Calculations on substitutional F in a sheet of carbon (at an equibiaxial in-plane strain of +3.2%, 1 of every 32 replaced) with GGA-PBE yield a CBM depth below vacuum of 4.8 eV.
Calculations on the (100) surface of InGa4As5 (space group Imm2) (6.2 Å film) with GGA-PBE yield a γ_surf of 0.6 J/m2.
With GGA-PBEsol, we obtain for the (001) surface of rock-salt TiN (space group Fm-3m) (10.6 Å film) a density of states within about 0.2 eV of the Fermi energy of 0.428 states/eV per atom.
With GGA-PBE, we obtain for Zn4Te2SeS (space group P-42m) a ΔH_f of -0.6 eV per atom.
With r²SCAN, we obtain for a neutral As interstitial in Nb₂CAs MAX phase (space group P6₃/mmc, No. 194) (32-atom supercell) a largest displacement of a host atom of 0.429 Å.
With GGA-PBE, we obtain for VWCN (space group R3m, No. 160) a density of states within about 0.2 eV of the Fermi energy of 0.459 states/eV per atom and an average electron speed at the Fermi level of 4.387 10⁵ m/s.
With r²SCAN, we obtain for TaFe₃ (space group Fm-3m, No. 225) a bulk elastic modulus of 173 GPa.
With LDA, we obtain for the (101) bismuth oxyselenide surface (space group I4/mmm, No. 139) (film thickness 7.4 Å) an ionization potential of 5.0 eV. Experiment gives Bi2O2Se (I4/mmm) an ionisation energy of 5.1 eV (n-type, valence band level).
Calculations on zinc metastannate (space group C2/m, No. 12) with PBEsol+D3 (remark: doubtful: it includes the strain energy of another functional's geometry) yield a ΔH_f of -1.6 eV per atom.
Calculations on the (110) ordered Sn₀.₅Si₀.₅O₂ surface (space group I4₁/amd, No. 141) (film thickness 9.3 Å) with GGA-PBEsol yield an ionization potential of 7.9 eV.
Calculations on a neutral F interstitial defect in layered LCO (space group R-3m, No. 166) (28-atom supercell) with PBE+U yield a total magnetic moment per cell of 25 μB and a largest atomic spin magnetic moment of 3.187 μB.
Calculations on a (101)-oriented film of Th₂Cu (~9 Å thick, outermost Cu replaced by Au) with GGA-PBEsol yield a computed band gap of 0.0 eV.
Calculations on the (100) tetragonal STO surface (space group I4/mcm, No. 140) (film thickness 11.0 Å) with r²SCAN yield a CBM depth below vacuum of 3.6 eV. In experiments on SrTiO3 (Pm-3m), the electron affinity is 3.9 eV.
With r²SCAN, we obtain for the (110) surface of Li2IrGa (space group F-43m) (10.5 Å film) a density of states within about 0.2 eV of the Fermi energy of 0.311 states/eV per atom.
Calculations on a neutral Ti-site vacancy (site 3 of 3) in TaTi₃Si₄ (space group Pmmm, No. 47) (32-atom supercell) with LDA (VWN) yield a density of states within about 0.4 eV of the Fermi energy of 0.608 states/eV per atom.
With r²SCAN, we obtain for a sheet of WMoO6 (space group Pm) (2 layers) (remark: doubtful) an ionization potential of 9.1 eV.